titania-II, -1.2% strain applied along the [010] axis by SevenNet-0 (machine-learned potential) → strain energy 0.806 meV atom⁻¹, stress along the uniaxial loading direction (positive for tension) -2.036 GPa
SbAsO4 (space group #109), using the RuAsO4 cell parameters by GGA-PBEsol (remark: without LO-TO splitting) → highest optical phonon frequency at Γ 915 1/cm
Mg2CdZnO4 (space group #121), under biaxial strain of +1.6% in the (001) plane by PBE0-1/3 → calculated minimum direct band gap 4.449 eV
Ti3Ru (space group #123) by MACE-MPA-0 (machine-learned potential) → ΔE (vs. Immm phase) 44.62 meV atom⁻¹